Calculated properties

[ωB97X-D3(BJ)] gaseous AlH(SH), name: hydrido(sulfanyl)aluminium: zero point energy (ZPE) = 0.416 eV
[r²SCAN] OZn, N incorporated on the O sublattice, charge -1, C3v symmetry, atom: the defect's N, with 4 Zn as neighbours: Einstein wavenumber ν̃_E in the stiffest direction with the remaining atoms held fixed = 605 cm⁻¹, Einstein wavenumber along the intermediate principal axis (all other atoms fixed) = 604 cm⁻¹, ν̃_E (softest axis, all other atoms fixed) = 583 cm⁻¹
[scalar-relativistic MP2] an isolated pair of neutral Ni and Ta atoms, lowest electronic state found, head-on collision, by centre-of-mass energy (remark: not checked against measurements; lacks spin-orbit coupling, which matters here; far from CCSD(T), as second order isn't enough): classical turning point at 1 eV = 1.605 angstrom, classical turning point at 3 eV = 1.535 angstrom, classical turning point at 10 eV = 1.414 angstrom
[LC-ωPBE-D3(BJ)/SMD//B3LYP-D4 with no outer waters] the aqueous equilibrium [Ru(H2O)6]³⁺ + C3H4N2 ⇌ [Ru(C3H4N2)(H2O)5]³⁺ + H2O, ligand, in any protonation state: pyrazole (remark: the same calculation in ωB97M-V/SMD missed its lab check; the method's mean absolute error on like measurements is 8.8 log units): log10 of the stability constant at 25 °C = 10.7
[RPBE ΔSCF on r2SCAN+rVV10 geometries] Ru(0001)-p(2×2)-O (θ = 1/4, hcp sites), O atom (bonded to H and C, and to Ru of the surface; donating an H bond to O) of intact adsorbed EtOH, coverage 0.99 × 10¹⁴ cm⁻²: O 1s core-electron binding energy (CEBE) from E_F on a scale anchored to one measured line = 533.07 eV
[r2SCAN ΔSCF on r2SCAN+rVV10 geometries] bare W(110), C atom (in C8H24N4Ta; bonded to 3 H and N; C-N 1.46 Å) of reacted Ta(NMe2)5 (split into C8H24N4Ta (on W) and C2H6N (on W)), coverage 0.88 per nm² (remark: not checked against measurements; other products may be lower): C 1s CLS vs. C bonded to 3 H and N in gaseous pentakis(dimethylamido)tantalum(V), aligned to the vacuum level by adding the adsorbate-free slab's work function = -0.10 eV, initial-state part of the C 1s shift (relative to C bonded to 3 H and N in gaseous Ta(NMe2)5, after adding the adsorbate-free surface's work function) = 2.61 eV, final-state (screening) part of the C 1s shift (relative to C bonded to 3 H and N in gaseous Ta(NMe2)5, after adding the adsorbate-free surface's work function) = -2.71 eV
[GGA-PBEsol] perovskite CaTiO3 with 2 Al for Ti and 1 O vacancy in 8 formula units, lowest arrangement found, stress-free, space group P1, pseudocubic axes a ≤ b ≤ c (remark: the same calculation in PBEsol on the r2SCAN+rVV10 structure missed its lab check): aa component of the electronic dielectric tensor = 5.47, high-frequency dielectric constant along b = 5.51, optical dielectric constant along the c axis = 5.58
[PBEsol ΔSCF on r2SCAN+rVV10 geometries] hydroxylated m-ZrO2(-111) termination (per nm²: 2.3 terminal OH, 2.3 μ-OH, 2.3 H2O), surface Zr atom (bonded to 6 O; 2.1 Å below the surface's top heavy atom; one of 3 alike) (remark: its lab check passed, but had no case like this; less sure for a transition metal in a compound): Zr 3d5/2 binding energy shift relative to the substrate peak = 0.22 eV
[r2SCAN+rVV10] WF6 adsorbed on Ir(111), with a quarter layer of O in fcc hollows (2×2), coverage 0.98 per nm², intact (remark: not checked against measurements; partly dissociated, with a bond stretched by over 18%; a bond of the surface opens): adsorbate binding energy E_b (more negative = stronger binding) = -0.98 eV
[r2SCAN+rVV10] 4-layer stack of MoSi2N4 in AbBcBbA BcCaCcB CaAbAaC AbBcBbA stacking, site order: bottom to top, uppercase = anion: fixed lattice constant (a = a_monolayer) = 2.891 angstrom
[r²SCAN] underdense amorphous InGaZnO4 of density 4.75 g/cm³, O atom (bonded to 2 In and 2 Zn; 3.16 Å from the defect) at interstitial H (charge -1; as H on metal; nearest metals In at 1.9 Å, Zn at 1.9 Å, In at 2.3 Å, Ga at 3.1 Å and In at 3.3 Å) (remark: not checked against measurements; a learned potential made the glass; usually not the lowest form at this charge; includes a lasting rearrangement of the glass; without the cell's charged background, about 0.2 eV higher per unit of positive charge; with the core hole its sign may differ): initial-state chemical shift of the O 1s binding energy from its mean in the defect-free film = 0.34 eV, O 1s binding energy shift in the initial-state approximation, relative to the same atom without the defect = 0.10 eV
[ωB97X-D3(BJ)] gaseous RhF(CO)3⁻, doublet, anion of: tricarbonylfluororhodium: widest C–Rh–F angle = 159 deg